Calculated properties

The reaction Si-N + HBr → Si-Br + H-N of one molecule with one Si-N bond in hydrogenated amorphous silicon carbonitride (SiCN:H) with 39% H (modelled as Si36N22C28H54) (at one 1.77 Å bond picked as typical, with the attacked Si bonded to 1 N and 3 C, and the leaving N to 3 Si at angles of 113° and 119° to the bond) was studied in rev-vdW-DF2 on r2SCAN+rVV10 geometries (remark: the same calculation in r2SCAN+rVV10 missed its lab check on reaction energies; the glass is a bond-switching model), where its energy of the product minus that of the free molecule plus the empty glass equals 0.72 eV.
The etch step *TaCl4 + *Cl → TaCl5(g) (the Ta is an adatom, and takes Cl from the terrace) on Ta(110) with a terrace Cl coverage of 3.3 nm⁻² (in-plane supercell area: 1.23 nm2) was studied in RPBE//r2SCAN+rVV10 (remark: not checked against measurements; its electronic state is in doubt), where its reaction energy with the product kept adsorbed in its lowest-energy geometry found equals 0.99 eV and its desorption energy of the gaseous product from its lowest adsorbed form found equals 1.84 eV.
Within RPBE//rev-vdW-DF2, the surface reaction RhF* → Rh* + F* on the Si-terminated MnP-type RhSi(011) surface (axes b < a < c) (remark: this method puts whole depositions too far uphill; a bond is so stretched that an adsorbate may be little more than its pieces) is found to have a ΔEr (each adsorbed species calculated separately) of -0.67 eV.
The reaction Si-O + HF → Si-F + H-O of one molecule with one Si-O bond in organosilicate glass (SiCOH) with one methyl group to three Si (modelled as Si30C10O55H30) (at one 1.63 Å bond picked for a low transition state, with the attacked Si bonded to 4 O, and the leaving O to 2 Si at an angle of 127° to the bond) was studied in PBE0-D3(BJ) on r2SCAN+rVV10 geometries (remark: the same calculation in r2SCAN+rVV10 missed its lab check on reaction energies; the glass is a bond-switching model), where its energy of the product minus that of the free molecule plus the empty glass equals -0.44 eV.
The reaction [C2H5O]* + Hf(NEtMe)4 → NEtMe* + [C2H5O]Hf(NEtMe)3 (Hf(NEtMe)4 = tetrakis(ethylmethylamido)hafnium) at a full inhibitor layer of ethanol (bound by EtOH → C2H5O* + ½ H2; 5.7 per nm²), less one molecule per cell, on clean ruthenium (0001) surface (1.57 nm² periodic slab model) was studied in rev-vdW-DF2//r2SCAN+rVV10 (remark: not checked against measurements; the separated products may be too high), where its net reaction energy with reactants and products at infinite separation equals 0.68 eV.
Within r2SCAN+rVV10//rev-vdW-DF2, the reaction SiCl* → Cl* + Si* on Si-terminated TaSi2(10-12) (remark: not checked against measurements) is found to have a ΔEr (each adsorbed species calculated separately) of -0.12 eV.
the H-transfer step from adsorbed BHI to the Mo(110) surface, BHI* → BI* + H* was studied in r2SCAN+rVV10//rev-vdW-DF2 (remark: not checked against measurements), where its ΔEr (each adsorbed species calculated separately) equals -0.14 eV.
Within rev-vdW-DF2//r2SCAN+rVV10, the reaction MoO2Cl2 → MoO2Cl* + Cl* at a full inhibitor layer of 3-hexyne (bound by hexyne → C6H9* + ½ H2; 3.4 per nm²) on clean tungsten (110) surface (1.48 nm² periodic slab model) (remark: not checked against measurements) is found to have an E(adsorbed products) − E(separated reactants) of -1.43 eV.
CH3C(O)2CHC(CH3)O(ad) → acac(ad) + O(ad) on iridium (111) (acac: acetylacetonate) was studied in RPBE//rev-vdW-DF2 (remark: not checked against measurements), where its ΔEr (each adsorbed species calculated separately) equals -0.05 eV.
Within rev-vdW-DF2//r2SCAN+rVV10, the reaction Si2Cl6 → Si(SiCl3)Cl2* + Cl* at a full inhibitor layer of butanethiol (bound by BuSH → C4H9S* + ½ H2; 6.1 per nm²), less one molecule per cell, on clean copper (111) surface (1.48 nm² periodic slab model) (remark: not checked against measurements; a product has no bond to the surface, and might desorb) is found to have an E(adsorbed products) − E(separated reactants) of 0.45 eV.
Within r2SCAN+rVV10//rev-vdW-DF2, the reaction CHCHCCHC* → CCHCCHC* + H* on Rh(111) (remark: not checked against measurements; the slab's lower magnetic state isn't used) is found to have a ΔEr (each adsorbed species calculated separately) of 0.26 eV.
Within rev-vdW-DF2//r2SCAN+rVV10, the reaction [CH2O3S]H* + RuO4 → [CH2O3S]ORuO2(OH)* at a full inhibitor layer of methanesulfonic acid (bound by MeSO3H + NH2* → CH3SO3* + NH3; 3.4 per nm²) on amorphous Si3N4 with surface densities of 4.3 NH2 and 4.3 NH per nm² (1.16 nm² periodic slab model) (remark: not checked against measurements; its edge-sharing tetrahedra may be unusually reactive; one patch of a glass that a learned potential made; the slab has a lower form) is found to have an E(adsorbed products) − E(separated reactants) of -0.64 eV.